First-principles data

## C (space group Fd-3m), Er on C's site, charge +1
DFT (r2SCAN) results
remark: rough, as its electronic state depends on the k-points; its structure depends on the supercell's size
on-site IFC of Er (softest axis): 21.7 eV/Å²
middle eigenvalue of the on-site force-constant matrix of Er: 40.0 eV/Å²
maximum principal value of the onsite force-constant tensor Φ_ii of the erbium atom: 73.8 eV/Å²